Simulation summary

When In4Ga4(TeO6)3(AsO4)2 (space group R-3) is calculated with HSE06, the calculated least direct gap is 1.55 eV and the calculated band gap with spin-orbit coupling is 1.34 eV.
When Nd2Ti2O7 (space group Fd-3m) is calculated with HSE06 (remark: 4f levels left out), the calculated least direct gap is 4.47 eV and the calculated band gap with spin-orbit coupling is 4.46 eV.
When YCu3I6 (space group Pmn21) is calculated with HSE06, the calculated least direct gap is 2.70 eV and the calculated band gap with spin-orbit coupling is 2.44 eV.
When SrDy2Al2O7 (space group I4/mmm) is calculated with HSE06 (remark: 4f levels left out), the calculated least direct gap is 5.96 eV and the calculated band gap with spin-orbit coupling is 5.51 eV.